{"formula": "Ge5Si7", "sg": "P3m1", "xc": "GGA-PBE", "lowest optical phonon frequency at Γ (imaginary shown as negative) [cm⁻¹]": 48.18}
{"formula": "Cd2ZnSeTe2", "sg": "P3m1", "case": "-0.75% biaxial strain in the (0001) plane", "xc": "PET-OMAD-S (machine-learned potential)", "lowest optical phonon frequency at Γ (imaginary shown as negative) [cm⁻¹]": 29.45}
{"formula": "Mg2Cd2Se3Te", "sg": "P3m1", "case": "+1.2% biaxial strain in the (0001) plane", "xc": "GGA-PBE", "lowest optical phonon frequency at Γ (imaginary shown as negative) [cm⁻¹]": 30.01}
{"formula": "AlCu", "sg": "P4/mmm", "case": "+1% biaxial strain in the (110) plane", "xc": "GGA-PBE", "lowest optical phonon frequency at Γ (imaginary shown as negative) [cm⁻¹]": 207.4}